At the DFT (r2SCAN) level, orthorhombic BaCuScS₃ (Cmcm) (T/K = 300) shows a lattice thermal conductivity within one 100 nm grain (a) of 3.3 W/(m K), a lattice thermal conductivity within one 100 nm grain (b) of 1.5 W/(m K) and a lattice thermal conductivity within one 100 nm grain (c) of 2.2 W/(m K).
According to r2SCAN+U, monoclinic BaMnB₂O₅ (P2₁/c) (T/K = 600) has a lattice thermal conductivity within one 100 nm grain (a) of 1.3 W/(m K), a lattice thermal conductivity within one 100 nm grain (b) of 1.3 W/(m K) and a lattice thermal conductivity within one 100 nm grain (c) of 1.2 W/(m K).
According to r2SCAN+rVV10, orthorhombic MgBeTe₂ (Pmn2₁) (T/K = 300) has a lattice thermal conductivity within one 100 nm grain (a) of 8.2 W/(m K), a lattice thermal conductivity within one 100 nm grain (b) of 5.6 W/(m K) and a lattice thermal conductivity within one 100 nm grain (c) of 5.7 W/(m K).
According to DFT (r2SCAN), tetragonal GaN (P4₂/mnm) (T/K = 600) has a lattice thermal conductivity within one 100 nm grain (a) of 19 W/(m K), a lattice thermal conductivity within one 100 nm grain (b) of 19 W/(m K) and a lattice thermal conductivity within one 100 nm grain (c) of 30 W/(m K).
According to DFT (r2SCAN), tetragonal Sr₃PbF₈ (I4/mmm) (T/K = 300) has a lattice thermal conductivity within one 100 nm grain (a) of 2.4 W/(m K), a lattice thermal conductivity within one 100 nm grain (b) of 2.4 W/(m K) and a lattice thermal conductivity within one 100 nm grain (c) of 2.2 W/(m K).
At the r2SCAN+rVV10 level, orthorhombic K₂MnTe₂ (Ibam) (T/K = 300) shows a lattice thermal conductivity within one 100 nm grain (a) of 0.61 W/(m K), a lattice thermal conductivity within one 100 nm grain (b) of 0.42 W/(m K) and a lattice thermal conductivity within one 100 nm grain (c) of 1.2 W/(m K).
At the r2SCAN+rVV10 level, hexagonal La₃AgGeTe₇ (P6₃) (T/K = 600) shows a lattice thermal conductivity within one 100 nm grain (a) of 0.51 W/(m K), a lattice thermal conductivity within one 100 nm grain (b) of 0.51 W/(m K) and a lattice thermal conductivity within one 100 nm grain (c) of 0.55 W/(m K).
According to DFT (r2SCAN), M′-type SmTaO₄ (T/K = 300) has a lattice thermal conductivity within one 100 nm grain (a) of 5.2 W/(m K), a lattice thermal conductivity within one 100 nm grain (b) of 4.0 W/(m K) and a lattice thermal conductivity within one 100 nm grain (c) of 5.5 W/(m K).
At the r2SCAN+rVV10 level, rhombohedral CsICl₂ (R3̄m) (T/K = 300) shows a lattice thermal conductivity within one 100 nm grain (a) of 0.51 W/(m K), a lattice thermal conductivity within one 100 nm grain (b) of 0.51 W/(m K) and a lattice thermal conductivity within one 100 nm grain (c) of 0.93 W/(m K).
At the DFT (r2SCAN) level, orthorhombic GaTaO₄ (Pna2₁) (T/K = 600) shows a lattice thermal conductivity within one 100 nm grain (a) of 1.8 W/(m K), a lattice thermal conductivity within one 100 nm grain (b) of 2.3 W/(m K) and a lattice thermal conductivity within one 100 nm grain (c) of 2.6 W/(m K).
At the DFT (r2SCAN) level, Gd3InO6 (Cmc21) (at 300 K) shows a lattice thermal conductivity within one 100 nm grain (a) of 2.4 W/(m K), a lattice thermal conductivity within one 100 nm grain (b) of 2.4 W/(m K) and a lattice thermal conductivity within one 100 nm grain (c) of 3.3 W/(m K).
According to DFT (r2SCAN), monoclinic Ba₄Mg(CN₂)₄F₂ (P2₁/c) (T/K = 300) has a lattice thermal conductivity within one 100 nm grain (a) of 1.1 W/(m K), a lattice thermal conductivity within one 100 nm grain (b) of 1.2 W/(m K) and a lattice thermal conductivity within one 100 nm grain (c) of 1.3 W/(m K).